Compound, Space group, Method, Sommerfeld coefficient [mJ/(mol K²)]
LaPd2H2, P6/mmm, PBEsol with the coupling to phonons, 5.88
Sc3TlN, Pm-3m, PBEsol with the coupling to phonons, 6.19
PtSbTe, "P2_13, #198", PBEsol with the coupling to phonons, 4.60
Li4H, "R-3m, #166", PBEsol with the coupling to phonons, 6.26